{"formula": "β-Ga2O3", "sg": "C2/m", "case": "Ca on Ga's site next to Cl on O's site, charge +2, spin 1, on the Ga site with 4 O at a mean 1.84 Å and the O site with 3 Ga at a mean 1.91 Å, about C1 symmetry, nucleus: O with 3 Ga at 1.89 to 2.04 Å, 5.38 Å from the atom with the most spin", "xc": "HSE06", "net p spin on the atom (in its PAW sphere) [electrons]": 0.468}
{"formula": "baddeleyite-type HfO2", "case": "Nb-vacancy pair (NbHf–VO), charge +2, spin 1/2, on the O site with 3 Hf at a mean 2.08 Å, about C1 symmetry, nucleus: O with 3 Hf at 2.17 to 2.24 Å and 1 Nb at 2.18 Å, 2.18 Å from the atom with the most spin", "xc": "HSE06", "net p spin on the atom (in its PAW sphere) [electrons]": 0.007}
{"formula": "theta-Al2O3", "case": "Ga-N pair (GaAl–NO), charge 0, spin 1/2, on the Al site with 4 O at a mean 1.77 Å and the O site with 3 Al at a mean 1.79 Å, about C1 symmetry, nucleus: N with 2 Al at 1.82 to 1.90 Å and 1 Ga at 1.85 Å, part of the defect and with the most spin", "xc": "HSE06", "net p spin on the atom (in its PAW sphere) [electrons]": 0.555}
{"formula": "monoclinic ZrO2", "case": "Ga-vacancy pair (GaZr–VO), charge -2, spin 1/2, on the O site with 3 Zr at a mean 2.09 Å, about C1 symmetry, nucleus: O with 3 Zr at 2.04 to 2.18 Å, 3.82 Å from the atom with the most spin", "xc": "HSE06", "net p spin on the atom (in its PAW sphere) [electrons]": 0.003}
{"formula": "GaN (gallium nitride)", "case": "As-P pair (AsN–PN), charge +1, spin 1/2, about C1 symmetry, nucleus: N with 4 Ga at 1.92 to 1.97 Å, 3.32 Å from the atom with the most spin", "xc": "HSE06", "net p spin on the atom (in its PAW sphere) [electrons]": 0.044}
{"formula": "HfZrO4", "sg": "Pc", "case": "F on O's site next to Ta on Hf's site, polar orthorhombic phase, Hf and Zr in alternate (001) planes, charge -1, spin 1/2, on the O site with 2 Hf and 2 Zr at a mean 2.19 Å, about C1 symmetry, nucleus: O with 2 Zr at 2.04 to 2.21 Å and 1 Hf at 2.11 Å, 3.56 Å from the atom with the most spin", "xc": "HSE06", "remark": "this charge is never the stable one", "net p spin on the atom (in its PAW sphere) [electrons]": 0.009}
{"formula": "BN", "sg": "F-43m", "case": "S on N's site next to interstitial H, charge +1, spin 1/2, about Cs symmetry, nucleus: N with 1 H at 1.03 Å and 3 B at 1.53 to 1.54 Å, 2.37 Å from the atom with the most spin", "xc": "HSE06", "remark": "this charge is never the stable one", "net p spin on the atom (in its PAW sphere) [electrons]": 0.129}
{"formula": "hafnon (HfSiO4)", "case": "P-H pair (P_{Si}–H_{i}), charge -1, spin 1/2, about C1 symmetry, nucleus: O with 1 P at 1.78 Å and 2 Hf at 2.09 to 2.23 Å, 1.78 Å from the atom with the most spin", "xc": "HSE06", "remark": "this charge is never the stable one", "net p spin on the atom (in its PAW sphere) [electrons]": 0.056}
{"formula": "tetragonal SrTiO3", "sg": "#140", "case": "Al-H pair (Al_{Ti}–H_{i}), charge +1, spin 1/2, about C1 symmetry, nucleus: O with 1 Al at 1.89 Å, 1 Ti at 2.17 Å and 2 Sr at 2.67 to 2.81 Å, with the most spin", "xc": "HSE06", "remark": "some of the distortion may be the host's own", "net p spin on the atom (in its PAW sphere) [electrons]": 0.437}
{"formula": "AlN (aluminum nitride)", "case": "Sc-N pair (Sc_{Al}–N_{i}), charge +2, spin 1/2, about Cs symmetry, nucleus: N with 1 N at 1.18 Å, 1 Al at 1.93 Å and 1 Sc at 2.34 Å, part of the defect and with the most spin, mean of 2 alike", "xc": "HSE06", "net p spin on the atom (in its PAW sphere) [electrons]": 0.263}